Ac2O3 (C2/m) was studied in GGA-PBEsol, where its shear modulus G equals 43 GPa and its Young's modulus of elasticity equals 114 GPa.
Within r2SCAN+rVV10, BaPdP (P21/c) is found to have a mean atomic volume of 24.9 A^3/atom.
Within r2SCAN+rVV10, the (001) surface of (C2H6)(CH4)(HCl)2(PBrF2) (P1) (remark: perhaps lowered by a distortion) is found to have a γ_surf of 0.07 J/m2.
Ca3Al2Ge3O12 (I4_1/acd) was studied in G₀W₀@r2SCAN (with r2SCAN's spin-orbit coupling added), where its computed smallest direct gap from G0W0 with spin-orbit coupling equals 6.45 eV and its computed Eg,dir − Eg (G0W0+SOC) equals 0.00 eV.
Zn2GeS4 (I-42m) was studied in G₀W₀@r2SCAN (with r2SCAN's spin-orbit coupling added), where its computed smallest direct gap from G0W0 with spin-orbit coupling equals 4.01 eV and its computed Eg,dir − Eg (G0W0+SOC) equals 0.00 eV.
Within r²SCAN, K2LiSi4As5Te2 (Cmc21) is found to have a ρ_calc of 3.63 g cm⁻³, an E_hull (compound itself excluded from the hull) of 89 meV per atom and a cohesive energy per atom of 3.34 eV atom⁻¹.
Ba3Hf2O7 (I4/mmm) was studied in r²SCAN, where its high-frequency dielectric constant ε∞ (r2SCAN) equals 4.16.
Within PBE0, LaZrTaO6 (P312) is found to have a heat of formation of -3.43 eV atom⁻¹.